Computed values

compound & space group & theory & E_form [eV atom⁻¹] \\
\hline
V5B6 & Pmma & r²SCAN & -0.89 \\
Y9Co8Ga2Al5 & Pm, #6 & r²SCAN & -0.33 \\